Computed values

According to DFT-PBEsol, In2IrBa (R3m) has a θD from the mean sound velocity of 180.4 K.
At the PET-OMAD-S (machine-learned potential) level, HfAg2S2Te (C2/m) shows a θD from the mean sound velocity of 174.6 K.
At the DFT-PBEsol level, K2N2Cl (C2/m) shows a θD from the mean sound velocity of 265.0 K.
At the DFT-PBEsol level, In2SbSe (C2/m) shows a θD from the mean sound velocity of 226.9 K.
According to MACE-MPA-0 (machine-learned potential), Ni6MgAs3P (P-6m2) has a θD from the mean sound velocity of 300.9 K.
According to MACE-MPA-0 (machine-learned potential), Hf5VAg4 (Cmmm) has a θD from the mean sound velocity of 216.8 K.
At the MACE-MPA-0 (machine-learned potential) level, Sn2ZnCdSb4 (Ama2) shows a θD from the mean sound velocity of 141.5 K.
At the PET-OMAD-S (machine-learned potential) level, ZrSeS (Imma) shows a θD from the mean sound velocity of 261.9 K.
At the DFT-r2SCAN level, V5Ti (P2/m) shows a θD from the mean sound velocity of 296.4 K.
At the DFT-PBEsol level, Ti3Hf2Ge4 (P21/c) shows a θD from the mean sound velocity of 423.9 K.
According to PET-OMat-S (machine-learned potential), Pt3PdCo2Si6 (Pmm2) has a θD from the mean sound velocity of 361.6 K.
At the DFT-PBEsol level, ZnHg2SSe2 (Cmc21) shows a θD from the mean sound velocity of 182.4 K.
According to MACE-MPA-0 (machine-learned potential), CaSr2BaSb2O (I4mm) has a θD from the mean sound velocity of 227.8 K.
According to DFT-PBEsol, YHfN2 (R-3m) has a θD from the mean sound velocity of 581.5 K.
According to PET-MAD-S 1.6 (machine-learned potential), IrV3TiZr (R3m) has a θD from the mean sound velocity of 332.7 K.
According to DFT-PBEsol, Ag3Au4 (Immm) has a θD from the mean sound velocity of 191.1 K.
At the DFT-HSE06 level, Cd4S2TeSe (I-4) shows a θD from the mean sound velocity of 196.8 K.
At the PET-OMat-S (machine-learned potential) level, Sn6Si5C (Cm) shows a θD from the mean sound velocity of 303.5 K.
According to SevenNet-l3i5 (machine-learned potential), RhY3O7 (C2221) has a θD from the mean sound velocity of 429.1 K.
According to SevenNet-0 (machine-learned potential), VHf3N (Cmcm) has a θD from the mean sound velocity of 217.4 K.
At the DFT-PBEsol level, HgCs2Br (Cmcm) shows a θD from the mean sound velocity of 80.67 K.
At the SevenNet-0 (machine-learned potential) level, YAlO3 (C2/m) shows a θD from the mean sound velocity of 508.9 K.
According to MACE-MPA-0 (machine-learned potential), KCs2HSe2O8 (C2/m) has a θD from the mean sound velocity of 183.3 K.
According to MACE-MPA-0 (machine-learned potential), Bi4RuMn (P2/m) has a θD from the mean sound velocity of 175.9 K.
According to PET-OMAD-S (machine-learned potential), Re5Ta2 (C2/m) has a θD from the mean sound velocity of 302.8 K.
According to MACE-MPA-0 (machine-learned potential), VMoSn3Te10 (Cm) has a θD from the mean sound velocity of 133.6 K.
According to DFT-r2SCAN, AlCuZn2Ca2 (Cmcm) has a θD from the mean sound velocity of 360.9 K.
According to DFT-r2SCAN, Bi2Ru (Pnnm) has a θD from the mean sound velocity of 265.0 K.
At the DFT-PBEsol level, In5N3P2 (R3m) shows a θD from the mean sound velocity of 308.7 K.
At the DFT-r2SCAN level, SnSi4Ge4C (Cm) shows a θD from the mean sound velocity of 450.3 K.
According to PBEsol+SOC, Al3Pt3ZrHf2 (Amm2) has a θD from the mean sound velocity of 263.8 K.
At the DFT-r2SCAN level, Rb2KCs3S6 (Imm2) shows a θD from the mean sound velocity of 119.2 K.